DFT results

1. gas-phase reaction SiH3(CF3) → SiH2 + CHF3: ωB97M(2)//PBE0-D3(BJ) (remark: the same calculation in ωB97M-V missed its lab check) Δ‡H at 298 K (one step) 310.9 kJ mol⁻¹